intermetallic RuRh (100) in #5, 12.6 Å thin film by PBEsol -> WF 4.8 eV
SnPb3S4 in Pm-3m by PBEsol -> mass per unit volume 7.130 g/cm3, mean NN distance 2.935 angstrom, a-axis lattice constant 5.870 angstrom, average distance from Pb to its 6 nearest neighbors 2.935 angstrom, average distance from Sn to its 6 nearest neighbors 2.935 angstrom
cobalt hafnium zirconium silicide (Co₄HfZrSi₄) in #65 by r²SCAN (remark: doubtful: it includes the strain energy of another functional's geometry) -> mixing energy relative to Co₂HfSi₂ and Co₂ZrSi₂ in the I4/mmm structure 0.440 meV per atom
palladium platinum nickel germanide (Pd₃Pt₂NiGe₃) in #6 by revTPSS (remark: doubtful: it includes the strain energy of another functional's geometry) -> formation energy per atom -0.5 eV per atom